1. the reaction CH3CH(CH3)OH* → CH3CH(CH2)OH* + H* on Mo(110) precovered with 2.3 (EtCp) per nm², 1.75 nm² cell: RPBE//rev-vdW-DF2 (remark: the clean surface's cell may differ in width) energy of the transition state less that on the clean surface, both relative to the gas 1.20 eV
2. a Si dangling bond (backed by three Si) near the interface of HfSiO4 on Si(001), 0.6 Å into the Si from interface 1, the upper (001) face of Si against HfSiO4, total charge 0, reaction: Si-H + HF → Si-F + H2: RPBE (remark: one path at one site in one model; not checked against measurements) forward barrier 1.11 eV, reverse barrier 1.39 eV, reaction energy (final less initial state) -0.28 eV